Calculated properties

- W3MoSe6S2 (P3m1), electrons: r²SCAN + SOC (remark: The undoped crystal's own electrons and holes change the coefficient by 10 μV/K or more up to 10¹⁸ per cm³ at 600 K and up to 10¹⁹ at 900 K, and the second set's often at heavier doping and lower temperature too. Those values hang on the gap, and on giving electrons and holes the same relaxation time. r2SCAN usually makes a gap too narrow. HSE06 gives these bands a gap of 0.78 eV) thermopower S with 1e+18 carriers/cm³ at 600 K -449 uV/K, thermopower S with 1e+19 carriers/cm³ at 600 K -305 uV/K, thermopower S with 1e+20 carriers/cm³ at 600 K -114 uV/K, thermopower S with 1e+21 carriers/cm³ at 600 K -58 uV/K
- Cd2SnGeAs4 (I-4, no. 82): r²SCAN+rVV10 mean phonon frequency ⟨ω⟩ for Cd atoms 100 cm⁻¹, mean phonon frequency ⟨ω⟩ for Sn atoms 134 cm⁻¹, mean phonon frequency ⟨ω⟩ for Ge atoms 186 cm⁻¹, mean phonon frequency ⟨ω⟩ for As atoms 171 cm⁻¹
- HfTiN2 (I41/amd, no. 141): r2SCAN plasma frequency 7.3 eV, rms Fermi velocity √⟨v_F²⟩ 0.76 ×10⁶ m/s, electronic density of states N(EF) for both spin directions 0.38 per eV per atom, electron–phonon coupling constant λ 0.98, transport electron-phonon coupling constant 1.34, phonon energy ħω where cumulative λtr(ω) reaches λtr/2 21 meV
- hydrazinium nickel sulfate (Ni(N2H5)2(SO4)2) (P-1, no. 2): r²SCAN+U+rVV10 and HSE06 frequency of the most intense IR-active phonon 3040 cm⁻¹, absolute infrared intensity of the most intense band 3116 km/mol, total IR intensity 17060 km/mol, highest polar longitudinal optical phonon frequency 3466 cm⁻¹
- stannite Cu2HgSiTe4: r²SCAN+rVV10 percentage change in lattice constant a for a volume change of 1% 0.33, percent change in lattice parameter c per 1% change in volume 0.34
- BaSrHfSnO6 (F-43m, no. 216): r2SCAN (remark: has imaginary modes; without LO-TO splitting) maximum zone-center phonon frequency (no LO-TO splitting) 816 cm⁻¹
- calcium hydride iodide (CaHI) (P4/nmm, no. 129), at T = 300 K: r²SCAN+rVV10 intragrain lattice thermal conductivity along a for a grain size of 100 nm 3.4 W/(m K), intragrain lattice thermal conductivity along b for a grain size of 100 nm 3.4 W/(m K), phonon thermal conductivity in the c direction inside one 100 nm grain 0.50 W/(m K)
- Al2WO6 (P-31m, no. 162): r2SCAN nearest-neighbour bond length d(Al–O) 1.89 Å, nearest-neighbour bond length d(W–O) 1.93 Å
- Mg4Se3S (Pmn21): r²SCAN+rVV10 gravimetric heat capacity at constant volume (298 K) 0.494 J/g·K
- AgPtRhO4 (Imma, no. 74): r2SCAN rms displacement of Ag along the a axis at 298 K 0.110 Å, rms displacement of Ag along the b axis at 298 K 0.099 Å, rms displacement of Ag along c at 298 K 0.106 Å, rms displacement of Pt along the a axis at 298 K 0.064 Å, rms displacement of Pt along the b axis at 298 K 0.058 Å, rms displacement of Pt along c at 298 K 0.063 Å
- Bi3AsS6 (P21/m, no. 11): r²SCAN + SOC (remark: The undoped crystal's own electrons and holes change the coefficient by 10 μV/K or more up to 10¹⁸ per cm³ at 600 K and up to 10²⁰ at 900 K, and the second set's often at heavier doping and lower temperature too. Those values, of which some even have their sign reversed, hang on the gap, and on giving electrons and holes the same relaxation time. r2SCAN usually makes a gap too narrow. HSE06 gives these bands a gap of 0.95 eV) intrinsic Seebeck coefficient at 600 K -361 uV/K, intrinsic Seebeck coefficient at 900 K -247 uV/K
- MnAlO(PO4) (P21/c, no. 14), at T = 600 K: r²SCAN+U third-order force as a percentage of the second-order force for classical thermal displacements 19, four-phonon scattering as a percentage of all scattering of heat-carrying phonons 21, wave-like tunneling share of κL in percent 25
- pyrite-type ruthenium oxide: r2SCAN F_vib(50 K) 79 meV atom⁻¹, F_vib(100 K) 78 meV atom⁻¹, F_vib(200 K) 74 meV atom⁻¹, F_vib(298 K) 63 meV atom⁻¹, F_vib(600 K) -4 meV atom⁻¹, F_vib(1000 K) -147 meV atom⁻¹
- NaI3O8 (P-4), at 300 K: r2SCAN phononic part of the thermal conductivity for heat flow along the crystallographic a axis 0.91 W/(m K), lattice thermal conductivity along the b axis 0.91 W/(m K), LTC along the c-axis 0.77 W/(m K)
- InAsSe (Pnma, no. 62): r²SCAN and r²SCAN+rVV10 high-frequency dielectric constant 9.49, ionic dielectric constant ε_ion 3.07, n 3.08, refractive index anisotropy (Δn) 0.265, R (below Eg) 0.260, high-frequency polarizability α∞ 14.2 Å³ per formula unit
- LaCuAl3 (I4mm, no. 107): r2SCAN phonon energy at which the cumulative resistivity at 77 K reaches 50% of its total 14 meV
- YRu2Si2 (I4/mmm): r2SCAN plasma frequency 4.7 eV, rms Fermi velocity √⟨v_F²⟩ 0.58 ×10⁶ m/s, electronic density of states N(EF) for both spin directions 0.41 per eV per atom, electron–phonon coupling constant λ 0.29, transport electron-phonon coupling constant 0.30, phonon energy ħω where cumulative λtr(ω) reaches λtr/2 17 meV
- LaB2O4Cl (P-1, no. 2), at T = 600 K: r2SCAN intragrain lattice thermal conductivity along a for a grain size of 100 nm 5.2 W/(m K), intragrain lattice thermal conductivity along b for a grain size of 100 nm 1.6 W/(m K), phonon thermal conductivity in the c direction inside one 100 nm grain 0.92 W/(m K)
- BeAs2 (P21/c, no. 14): HSE06 + SOC ni at 900 K 2.3e+16 cm^-3
- Nb2Se9 (C2/c): HSE06 high-frequency dielectric constant 7.71, n 2.78, refractive index anisotropy (Δn) 0.659, R (below Eg) 0.221, high-frequency polarizability α∞ 47.1 Å³ per formula unit
- Cs4KLiFe2F12 (R-3m, no. 166): r²SCAN+U E_f -2.97 eV/atom
- hexagonal germanium oxide, electrons: HSE06 + SOC thermopower S with 1e+18 carriers/cm³ at 900 K -524 uV/K, thermopower S with 1e+19 carriers/cm³ at 900 K -328 uV/K, thermopower S with 1e+20 carriers/cm³ at 900 K -148 uV/K
- Rh2CoSn (I4/mmm, no. 139): r2SCAN root-mean-square displacement of Rh along one axis at 0 K 0.036 Å, root-mean-square displacement of Co along one axis at 0 K 0.042 Å, root-mean-square displacement of Sn along one axis at 0 K 0.033 Å
- molybdenum(IV) telluride (MoTe2) (P-6m2, no. 187): r²SCAN and r²SCAN+rVV10 maximum Pockels coefficient r_max 0.06 pm/V, maximum electro-optic figure of merit n³r 4.37 pm/V, maximum n³r/ε with ε along the applied field 0.23 pm/V